Calculated properties

According to r2SCAN on HSE06 geometries, Cd at the Ga position (CdGa) in GaN (charge 0, spin 1/2, about Cs symmetry, nucleus: Ga with 4 N at 1.93 to 1.94 Å, 1.94 Å from the atom with the most spin, mean of 2 alike) (remark: the isotropic part lacks core polarization; in a test radical the isotropic part was over 25% off the all-electron value) has an A_iso(⁶⁹Ga) of -76.3 MHz and an anisotropic part (A∥ − a_iso)/2 of the ⁶⁹Ga hyperfine interaction of 1.79 MHz.